Q: What does ωB97X-D3(BJ) give for the reactant complex of the gas-phase reaction Ru(cyclo[CHCHCHCHN])(EtCp) + SiH(OSiH3)3 → RuH(cyclo[CHCHCHCHN]) + Si(OSiH3)3(cyclo[C(CH2CH3)CHCHCHCH]) (singlet; second reactant: a molecular model of a hydride; surface modeled: silica)?
A: The entropy at 298 K and 1 bar relative to the separated reactants is -186.9 J/(mol K) and the total Hirshfeld charge on the first reactant's atoms is 0.12 e.

Q: What does ωB97X-D3(BJ) give for the reactant-side complex (gas-phase insertion, SiH3N(CH3)2 + GeH2 → CH3N(CH3)SiH2GeH3) (in the singlet electronic state)?
A: The entropy at 298 K and 1 bar relative to the separated reactants is -165.6 J/(mol K), the N-Ge distance (additional bond between the two reactants) is 2.14 Å, the N-Ge Mayer bond order (additional bond between the two reactants) is 0.47 and the total Hirshfeld charge on the first reactant's atoms is 0.24 e.

Q: What does ωB97X-D3(BJ) give for the reactant complex of the gas-phase ligand exchange Al(CH3)2Cl + SiH(CH3)3 → AlH(CH3)2 + SiCl(CH3)3 (singlet)?
A: The entropy at 298 K and 1 bar relative to the separated reactants is -153.4 J/(mol K), the Al-Si distance (additional bond between the two reactants) is 3.18 Å, the Al-Si Mayer bond order (additional bond between the two reactants) is 0.12 and the total Hirshfeld charge on the first reactant's atoms is -0.17 e.

Q: What does ωB97X-D3(BJ) give for the product adduct in the gas-phase ligand-exchange reaction of InHF2 with AlH3 to give InH2F and AlH2F (in the singlet electronic state)?
A: The entropy at 298 K and 1 bar relative to the separated reactants is -143.0 J/(mol K), the In-Al distance (additional bond between the two reactants) is 2.90 Å, the In-Al Mayer bond order (additional bond between the two reactants) is 0.18, the In-H distance (additional bond between the two reactants) is 1.89 Å, the In-H Mayer bond order (additional bond between the two reactants) is 0.46 and the F-Al distance (additional bond between the two reactants) is 1.75 Å.

Task: estimate the ωB97X-D3(BJ) result for the gas-phase adduct of RuCl2(CO)2 with CH3OH preceding oxidative addition to form RuH(CH3O)Cl2(CO)2 (in the singlet electronic state).
Answer: entropy at 298 K and 1 bar relative to the separated reactants -161.2 J/(mol K) and total Hirshfeld charge on the first reactant's atoms -0.19 e

Q: What does ωB97X-D3(BJ) give for an intermediate of the gas-phase addition Nb((CH3)3CN)(N(CH3)2)3 + BCl3 → Nb(BCl2NC(CH3)3)(N(CH3)2)3Cl (2S+1 = 1, both reactant-side and product-side bonds present)?
A: The entropy at 298 K and 1 bar relative to the separated reactants is -204.6 J/(mol K) and the total Hirshfeld charge on the first reactant's atoms is 0.33 e.

Task: estimate the ωB97X-D3(BJ) result for the initial complex formed between In(CH3)F2 and HF in the gas phase before protolytic cleavage to InF3 and CH4 (in the singlet electronic state).
Answer: entropy at 298 K and 1 bar relative to the separated reactants -123.3 J/(mol K), F-H distance (additional bond between the two reactants) 1.43 Å, F-H Mayer bond order (additional bond between the two reactants) 0.21 and total Hirshfeld charge on the first reactant's atoms 0.02 e

Q: What does ωB97X-D3(BJ) give for the product complex (PC) for SiF(NH2)3 + NH3 → Si(NH2)4 + HF (protolysis, gas phase) (in the singlet electronic state)?
A: The entropy at 298 K and 1 bar relative to the separated reactants is -145.9 J/(mol K) and the total Hirshfeld charge on the first reactant's atoms is -0.11 e.

Task: estimate the ωB97X-D3(BJ) result for the reactant complex of the gas-phase ligand exchange AlH(C2H5)2 + AlH3 → AlH2(C2H5) + AlH2(C2H5) (singlet).
Answer: entropy at 298 K and 1 bar relative to the separated reactants -164.3 J/(mol K), Al-Al distance (additional bond between the two reactants) 2.60 Å, Al-Al Mayer bond order (additional bond between the two reactants) 0.35, H-Al distance (additional bond between the two reactants) 1.72 Å, H-Al Mayer bond order (additional bond between the two reactants) 0.50 and total Hirshfeld charge on the first reactant's atoms 0.05 e

Task: estimate the ωB97X-D3(BJ) result for the product complex of the gas-phase ligand exchange InH2F + AlH3 → InH3 + AlH2F (singlet).
Answer: entropy at 298 K and 1 bar relative to the separated reactants -141.4 J/(mol K), In-Al distance (additional bond between the two reactants) 2.74 Å, In-Al Mayer bond order (additional bond between the two reactants) 0.32, In-H distance (additional bond between the two reactants) 1.94 Å, In-H Mayer bond order (additional bond between the two reactants) 0.38 and total Hirshfeld charge on the first reactant's atoms -0.07 e

Q: What does ωB97X-D3(BJ) give for the product complex of the gas-phase protolysis Nb((CH3)3CN)(N(CH3)2)3 + (CH3)2NNH2 → Nb(CH3N(CH3)NH)((CH3)3CN)(N(CH3)2)2 + HN(CH3)2 (singlet)?
A: The entropy at 298 K and 1 bar relative to the separated reactants is -199.6 J/(mol K) and the total Hirshfeld charge on the first reactant's atoms is 0.12 e.

Q: What does ωB97X-D3(BJ) give for the gas-phase Ga(C2H5)3···SiCl(CH3)3 adduct formed prior to ligand exchange to Ga(C2H5)2Cl and Si(CH2CH3)(CH3)3 (in the singlet electronic state)?
A: The entropy at 298 K and 1 bar relative to the separated reactants is -172.0 J/(mol K) and the total Hirshfeld charge on the first reactant's atoms is -0.19 e.

Q: What does ωB97X-D3(BJ) give for the initial complex formed between Mo(OH)2Cl3 and H2O in the gas phase before protolytic cleavage to Mo(OH)3Cl2 and HCl (doublet state)?
A: The entropy at 298 K and 1 bar relative to the separated reactants is -144.5 J/(mol K), the total Hirshfeld charge on the first reactant's atoms is -0.19 e and the net spin population on the first reactant's atoms is 0.99.

Task: estimate the ωB97X-D3(BJ) result for the initial complex formed between MoO(NH2)3Cl and NH3 in the gas phase before protolytic cleavage to MoO(NH2)4 and HCl (in the singlet electronic state).
Answer: entropy at 298 K and 1 bar relative to the separated reactants -137.8 J/(mol K) and total Hirshfeld charge on the first reactant's atoms -0.18 e

Task: estimate the ωB97X-D3(BJ) result for the reactant complex of the gas-phase ligand exchange MoHCp(CO)3 + AlCl3 → MoHCl(CO)3 + AlCpCl2 (in the singlet electronic state).
Answer: entropy at 298 K and 1 bar relative to the separated reactants -166.0 J/(mol K), Mo-Al distance (additional bond between the two reactants) 3.20 Å, Mo-Al Mayer bond order (additional bond between the two reactants) 0.21, H-Al distance (additional bond between the two reactants) 1.74 Å, H-Al Mayer bond order (additional bond between the two reactants) 0.30 and total Hirshfeld charge on the first reactant's atoms 0.34 e

Task: estimate the ωB97X-D3(BJ) result for the reactant complex of the gas-phase abstraction Pt(CH3)2(cod) + NH2 → Pt(CH2)(CH3)(cod) + NH3 (doublet; cod: 1,5-cyclooctadiene).
Answer: entropy at 298 K and 1 bar relative to the separated reactants -142.2 J/(mol K), Pt-N distance (additional bond between the two reactants) 2.23 Å, Pt-N Mayer bond order (additional bond between the two reactants) 0.71, total Hirshfeld charge on the first reactant's atoms 0.18 e and net spin population on the first reactant's atoms 0.56

Q: What does ωB97X-D3(BJ) give for the reactant complex of the gas-phase reaction Ru(C2H5)Cp(CO)2 + Si(OH)(OSiH3)3 → Ru(OSi(OSiH3)3)Cp(CO)2 + C2H6 (singlet; second reactant: a molecular model of a lone silanol; surface modeled: silica)?
A: The entropy at 298 K and 1 bar relative to the separated reactants is -205.2 J/(mol K) and the total Hirshfeld charge on the first reactant's atoms is 0.10 e.

Q: What does ωB97X-D3(BJ) give for the reactant complex of the gas-phase abstraction Ir(acac)3 + H → Ir(CH3C(O)CHC(CH2)O)(acac)2 + H2 (doublet; acac: acetylacetonate)?
A: The entropy at 298 K and 1 bar relative to the separated reactants is -61.2 J/(mol K), the total Hirshfeld charge on the first reactant's atoms is 0.00 e and the net spin population on the first reactant's atoms is 0.04.

Task: estimate the ωB97X-D3(BJ) (ωB97X-V for some structures) result for the product adduct in the gas-phase ligand-exchange reaction of WO(CH3)F3 with Al(CH3)3 to give WO(CH3)2F2 and Al(CH3)2F (in the singlet electronic state).
Answer: entropy at 298 K and 1 bar relative to the separated reactants -197.3 J/(mol K)

Q: What does ωB97X-D3(BJ) give for an intermediate of the gas-phase ligand exchange Al(CH3)2Cl + Al(N(CH3)2)3 → Al(N(CH3)2)(CH3)Cl + Al(N(CH3)2)2(CH3) (singlet, with both the old and the new bonds)?
A: The entropy at 298 K and 1 bar relative to the separated reactants is -202.1 J/(mol K), the Al-Al distance (additional bond between the two reactants) is 2.66 Å, the Al-Al Mayer bond order (additional bond between the two reactants) is 0.16 and the total Hirshfeld charge on the first reactant's atoms is -0.04 e.

Q: What does ωB97X-D3(BJ) give for the gas-phase SiF(CH3)3···Al(CH3)3 adduct formed prior to ligand exchange to Si(CH3)4 and Al(CH3)2F (in the singlet electronic state)?
A: The entropy at 298 K and 1 bar relative to the separated reactants is -155.6 J/(mol K) and the total Hirshfeld charge on the first reactant's atoms is 0.25 e.

Q: What does ωB97X-D3(BJ) give for the initial complex formed between W(NH2)2Br3 and NH3 in the gas phase before protolytic cleavage to W(NH2)3Br2 and HBr (doublet state)?
A: The entropy at 298 K and 1 bar relative to the separated reactants is -143.1 J/(mol K), the total Hirshfeld charge on the first reactant's atoms is -0.25 e and the net spin population on the first reactant's atoms is 0.99.

Task: estimate the ωB97X-D3(BJ) result for the reactant complex of the gas-phase reaction Hf(MeCp)2(CH3)2 + SiF(OH)(OSiH3)2 → Hf(OSiF(OSiH3)2)(MeCp)2(CH3) + CH4 (singlet; second reactant: a molecular model of a silanol beside a fluoride; surface modeled: silica).
Answer: entropy at 298 K and 1 bar relative to the separated reactants -206.0 J/(mol K) and total Hirshfeld charge on the first reactant's atoms 0.07 e

Task: estimate the ωB97X-D3(BJ) result for an intermediate of the gas-phase ligand exchange TaH3Cp2 + AlH3 → TaH4Cp + AlH2Cp (2S+1 = 1, both reactant-side and product-side bonds present).
Answer: entropy at 298 K and 1 bar relative to the separated reactants -149.4 J/(mol K), Ta-Al distance (additional bond between the two reactants) 2.70 Å, Ta-Al Mayer bond order (additional bond between the two reactants) 0.47, Ta-H distance (additional bond between the two reactants) 1.89 Å, Ta-H Mayer bond order (additional bond between the two reactants) 0.46 and total Hirshfeld charge on the first reactant's atoms 0.00 e